First-principles data

* a-InGaZnO4, Zn atom (bonded to 4 O; 3.62 Å from the defect) at interstitial H (charge -1; as a hydroxyl; nearest metals Ga at 2.2 Å, Zn at 2.3 Å, Ga at 2.7 Å, Ga at 2.7 Å and In at 3.0 Å): r2SCAN meta-GGA (remark: such values missed their lab check; a learned potential made the glass; metals trap two of the electrons, and in HSE06 such forms are almost never as stable as charge +1) ⁶⁷Zn C_Q 16.0 MHz, asymmetry parameter η of the electric field gradient tensor 0.63